With PET-OMat-S (machine-learned potential), we obtain for HfPtCuIn (F-43m) (remark: without LO-TO splitting) a top optical phonon of 148 cm-1.

With PET-OMat-S (machine-learned potential), we obtain for K3SH (Pm-3m) (remark: without LO-TO splitting) a top optical phonon of 788 cm-1.

With DFT-PBEsol, we obtain for In7P2As3Sb2 (R3m) a volume of 29.1 Å³/atom.

Calculations on AuScBa2O4 (P4/mmm) with r²SCAN0 yield a calculated smallest direct gap of 4.040 eV.

Calculations on Ru3Ni2Al5 (P2/m) with MACE-MPA-0 (machine-learned potential) yield an energy of formation of -0.70 eV/atom.

With DFT-PBEsol, we obtain for MgHf2C (P63/mmc) a shear modulus (Hill average) of 42.47 GPa, a Young's modulus (Hill average) of 112.0 GPa, an elastic constant C11 of 230.8 GPa, an elastic constant C12 of 77.88 GPa, an elastic constant C13 of 35.27 GPa and an elastic constant C33 of 182.3 GPa.

With DFT-r2SCAN, we obtain for BaCaAg2Sn2 (Imm2) a lowest optical phonon at the zone centre (negative if imaginary) of 49.18 cm⁻¹.

Calculations on H2HgNCl (Pmma) (-1% uniaxial strain along [010]) with HSE06+D3 yield a volume of 15.1 Å³/atom.